Simulation summary

| Crystal | Space group | System | Theory | Remark | Result |
|---|---|---|---|---|---|
| WTiP2 | P-3m1, No. 164 | neutral antisite titanium on the tungsten sublattice (Ti(W)), simulation box of 36 atoms | BEEF-vdW | - | density of states within about 0.4 eV of the Fermi level 0.509 states/eV per atom |
| (10-10) Al5Ga surface | P-3m1, No. 164 | thickness t = 9.9 Å | GGA-PBEsol | - | density of states within about 0.2 eV of the Fermi level 0.444 states/eV per atom |
| Fe3Pt2Ni7 | P-4m2 | - | EAM (force field) | - | elastic constant C44 104.4 GPa; Poisson's ratio (Hill average) 0.347 |
| Bi2NiF8 | - | bismuth-site hafnium (Hf(Bi)) in a sheet, 1 out of 6 | GGA-PBEsol | not the ground state | electron affinity 4.98 eV |
| Cu3SrGe2 | P63/mmc, No. 194 | copper-site silver (Ag(Cu)) (7-fold site), 1 out of 18 | r2SCAN meta-GGA | - | density of states within about 0.4 eV of the Fermi level 0.378 states/eV per atom |
| ordered Mg0.4Zn0.6Se0.4Te0.6 | Cm, No. 8 | zinc-site indium (In(Zn)) (site 1 of 3), 1 out of 9 | PBEsol+D3(BJ) | doubtful: it includes the strain energy of another functional's geometry | substitution energy 1.27 eV |
| (001) NiWSi surface | Pnma, No. 62 | thickness t = 3.5 Å | r2SCAN meta-GGA | - | work function 4.29 eV |
| Au2InKI4 | I222, No. 23 | - | GGA-PBEsol | - | volume 36.0 Å³ per atom |